Calculated properties

the dissociation of adsorbed CH₃CH₂I into adsorbed CH₂CH₂I and H on Br-precovered Mo(110) (5.3 Br atoms per nm²) (periodic surface cell of 1.12 square nanometres) was studied in rev-vdW-DF2 (remark: this method missed its lab check on clean surfaces' barriers; the layer rearranges into a higher form than its reference, and a lower one may exist; the saddle is mainly another motion than the bond's breaking; further bonds break past the saddle), where its transition-state energy relative to the adsorbed reactant equals 0.32 eV. Within rev-vdW-DF2, adsorbed CH₃NCH₂ splitting into adsorbed CH₃N and CH₂ on θ-CuAl₂(101) (Al/Cu-terminated) (remark: this method missed its lab check) is found to have a transition-state energy relative to the adsorbed reactant of 1.49 eV and an Ea,app (from the gas-phase reactant) of -0.09 eV. the reaction Ru(CH2CHCH2)2(cod)* → Ru(CH2CHCH2)2* + cod* on Ru(0001) precovered with 7.5 O per nm² (1.59 nm² cell, cod: 1,5-cyclooctadiene) was studied in optB88-vdW//rev-vdW-DF2 (remark: the same calculation in rev-vdW-DF2 missed its lab check on clean surfaces' barriers), where its transition-state energy relative to the adsorbed reactant equals 1.55 eV and its Ea,app (from the gas-phase reactant) equals -0.11 eV. Within RPBE//rev-vdW-DF2, the reaction Al(CH3)* → Al* + CH3* on Al-terminated Al3Ta(110) precovered with 9.3 C per nm² (periodic surface cell of 1.4 square nanometres) (remark: the surface itself rearranges; the layer rearranges into a lower form than its reference; the layer has a lower arrangement that the search missed; counts from the reactant's rearranged layer; the top may be too high, as its layer is in a higher form than the reactant's; the search may have missed a lower arrangement of the layer; may include a further rebuilding of the surface) is found to have a transition-state energy relative to the adsorbed reactant of 0.38 eV. Pt(CH₃)* → Pt(CH₂)* + H* on Pt(111) was studied in rev-vdW-DF2 (remark: this method missed its lab check; the barrier may be too low, as DFT didn't follow the whole path), where its transition-state energy relative to the adsorbed reactant equals 0.79 eV. Within r2SCAN+rVV10//rev-vdW-DF2, NH₃* → NH₂* + H* on Ir(211) at a MeCp precoverage of 1.6 nm⁻² (periodic surface cell of 1.82 square nanometres) (remark: the same calculation in rev-vdW-DF2 missed its lab check on clean surfaces' barriers) is found to have a transition-state energy relative to the adsorbed reactant of 1.01 eV and a reverse reaction barrier with respect to separately adsorbed products of 1.81 eV. the reaction HfH(NH2)F* → HfH(NH2)* + F* on Hf/N-terminated HfN(100) was studied in RPBE//rev-vdW-DF2, where its transition-state energy relative to the adsorbed reactant equals 1.03 eV. Within RPBE//rev-vdW-DF2, AlH(CH₃)₂* → Al(CH₃)₂* + H* over Al-terminated RuAl(100) in the presence of 11.2 CO per nm² (periodic surface cell of 1.07 square nanometres) (remark: an adsorbed state may be short-lived; the surface itself rearranges; the layer rearranges into a higher form than its reference, and a lower one may exist; the reactant is unbound in this method, so this means little) is found to have a transition-state energy relative to the adsorbed reactant of 3.48 eV. Within RPBE//rev-vdW-DF2, the reaction NO* → N* + O* on Al-terminated Ni2Al3(10-11) is found to have a transition-state energy relative to the adsorbed reactant of 0.05 eV. Within r2SCAN+rVV10//rev-vdW-DF2, the reaction Si3H8* → SiH3SiH2* + SiH3* on Si-terminated IrSi(011) (axes b < a < c) precovered with 7.6 Si per nm² (periodic surface cell of 1.57 square nanometres) (remark: the same calculation in rev-vdW-DF2 missed its lab check on clean surfaces' barriers) is found to have a transition-state energy relative to the adsorbed reactant of 0.66 eV, a reverse reaction barrier with respect to separately adsorbed products of 2.06 eV and an Ea,app (from the gas-phase reactant) of 0.06 eV. Within optB88-vdW//rev-vdW-DF2, MoOCl₄(ads) → MoCl₄(ads) + O(ads) on Mo₃Si(110) (Si termination, Si precoverage 8.9 nm⁻²) (periodic surface cell of 1.35 square nanometres) (remark: the same calculation in rev-vdW-DF2 missed its lab check on clean surfaces' barriers; an adsorbed state may be short-lived; it may split as it lands; the surface itself rearranges; only an estimate, as no saddle converged) is found to have a transition-state energy relative to the adsorbed reactant of 1.35 eV. Within r2SCAN+rVV10//rev-vdW-DF2, the reaction CO* → C* + O* on Ru/Si-terminated CsCl-type RuSi(110) precovered with 14.4 Si per nm² (0.97 nm² cell) (remark: the same calculation in rev-vdW-DF2 missed its lab check on clean surfaces' barriers; an adsorbed state may be short-lived; the surface itself rearranges) is found to have a transition-state energy relative to the adsorbed reactant of 1.11 eV. the reaction Rh(EtCp)(cod)* → Rh(cod)* + (EtCp)* on Rh(111) precovered with 7.6 O per nm² (1.57 nm² cell, cod: 1,5-cyclooctadiene) was studied in r2SCAN+rVV10//rev-vdW-DF2 (remark: the same calculation in rev-vdW-DF2 missed its lab check on clean surfaces' barriers; includes a transfer of charge that depends on the cell, and is probably overstated; the layer has a lower arrangement that the search missed; the layer rearranges into a higher form than its reference, and a lower one may exist; the search may have missed a lower arrangement of the layer; the saddle is mainly another motion than the bond's breaking; the slab's lower magnetic state isn't used), where its transition-state energy relative to the adsorbed reactant equals 0.96 eV. Within r2SCAN+rVV10//rev-vdW-DF2, the formation of RhF₅* and F* from RhF₆* on the Al/Rh-terminated RhAl(110) slab with C₂H₅ preadsorbed at a surface density of 4.0 nm⁻² (periodic surface cell of 1.01 square nanometres) (remark: the same calculation in rev-vdW-DF2 missed its lab check on clean surfaces' barriers; the layer rearranges into a higher form than its reference, and a lower one may exist; an adsorbed state may be short-lived; it may split as it lands; the top lies below the separated reactants or products) is found to have a transition-state energy relative to the adsorbed reactant of -0.02 eV. Within r2SCAN+rVV10//rev-vdW-DF2, the CH₂C–H bond-breaking step CH₂CH* → CH₂C* + H* on Al-terminated D023-ZrAl₃(110) (remark: the same calculation in rev-vdW-DF2 missed its lab check) is found to have a transition-state energy relative to the adsorbed reactant of 0.90 eV. Within rev-vdW-DF2, the reaction WOCl4* → WOCl3* + Cl* on Si-terminated tetragonal WSi2(112) precovered with 4.8 CH3 per nm² (1.24 nm² cell) (remark: this method missed its lab check on clean surfaces' barriers; includes a transfer of charge that depends on the cell, and is probably overstated; the surface itself rearranges; the layer rearranges into a higher form than its reference, and a lower one may exist; DFT didn't follow the whole path) is found to have a transition-state energy relative to the adsorbed reactant of 1.52 eV. the reaction Al(CH3CH(CH2)CH3)3* → Al(CH3CH(CH2)CH3)2* + CH3CH(CH2)CH3* on Al/Cu-terminated η2-CuAl(001) (axes b < c < a) was studied in rev-vdW-DF2 (remark: this method missed its lab check; a pose with a barely broken bond is lower), where its transition-state energy relative to the adsorbed reactant equals 0.19 eV. Within RPBE//rev-vdW-DF2, SiH₃N(CH₃)₂* → SiH₂N(CH₃)₂* + H* on the Ni-terminated (100) surface of δ-Ni₂Si (b < a < c setting) with 5.7 CO/nm² preadsorbed (periodic surface cell of 1.05 square nanometres) (remark: the layer rearranges into a higher form than its reference, and a lower one may exist; an adsorbed state may be short-lived; it may split as it lands) is found to have a transition-state energy relative to the adsorbed reactant of 0.04 eV. C₂H₆* → 2 CH₃* on Al-terminated NiAl(100) was studied in optB88-vdW//rev-vdW-DF2 (remark: the same calculation in rev-vdW-DF2 missed its lab check), where its transition-state energy relative to the adsorbed reactant equals 2.07 eV and its Ea,app (from the gas-phase reactant) equals 1.84 eV. NiCl₂(ads) → NiCl(ads) + Cl(ads) on NiSi₂(111) (Si termination, I precoverage 6.1 nm⁻²) (periodic surface cell of 1.15 square nanometres) was studied in r2SCAN+rVV10//rev-vdW-DF2 (remark: the same calculation in rev-vdW-DF2 missed its lab check on clean surfaces' barriers; a bond is so stretched that an adsorbate may be little more than its pieces; further bonds break past the saddle), where its transition-state energy relative to the adsorbed reactant equals 0.02 eV. Within optB88-vdW//rev-vdW-DF2, *SiH₃N(CH₃)₂ → *SiH₂N(CH₃)₂ + *H on the Si/Ti-terminated Ti₅Si₃(0001) facet (remark: the same calculation in rev-vdW-DF2 missed its lab check; the program warned about an electronic state; it probably has a faster way to split) is found to have a transition-state energy relative to the adsorbed reactant of 0.38 eV and an Ea,app (from the gas-phase reactant) of -2.59 eV. Within optB88-vdW//rev-vdW-DF2, *CH₃CNHCH → *CH₃CNCH + *H on the Co/Si-terminated CoSi₂(110) facet (remark: the same calculation in rev-vdW-DF2 missed its lab check) is found to have a transition-state energy relative to the adsorbed reactant of 1.34 eV. Within optB88-vdW//rev-vdW-DF2, AlCl₃(ads) → AlCl₂(ads) + Cl(ads) on Al₃Ti(110) (Al termination, F precoverage 15.0 nm⁻²) (periodic surface cell of 1.4 square nanometres) (remark: the same calculation in rev-vdW-DF2 missed its lab check on clean surfaces' barriers; the surface itself rearranges; the layer rearranges into a lower form than its reference; an adsorbed state may be short-lived; the saddle has no imaginary mode on a rigid slab; counts from the reactant's rearranged layer; may include a further rebuilding of the surface) is found to have a transition-state energy relative to the adsorbed reactant of 0.53 eV. AlH(CH₃)₂* → AlH(CH₃)* + CH₃* over Al₃Sc(111) terminated by Al and Sc, CH₃ precoverage 8.6 nm⁻² (periodic surface cell of 1.16 square nanometres) was studied in optB88-vdW//rev-vdW-DF2 (remark: the same calculation in rev-vdW-DF2 missed its lab check on clean surfaces' barriers), where its transition-state energy relative to the adsorbed reactant equals 1.65 eV and its Ea,app (from the gas-phase reactant) equals 0.93 eV. Within r2SCAN+rVV10//rev-vdW-DF2, the reaction TiCpCl3* → TiCl3* + (Cp)* on Al-terminated γ-TiAl(110) precovered with 6.6 H per nm² (periodic surface cell of 1.37 square nanometres) (remark: the same calculation in rev-vdW-DF2 missed its lab check on clean surfaces' barriers; the energy of spin polarization is rev-vdW-DF2's; the layer rearranges into a lower form than its reference; counts from the reactant's rearranged layer; the top may be too high, as its layer is in a higher form than the reactant's; DFT didn't follow the whole path; the slab's lower magnetic state isn't used) is found to have a transition-state energy relative to the adsorbed reactant of 1.07 eV.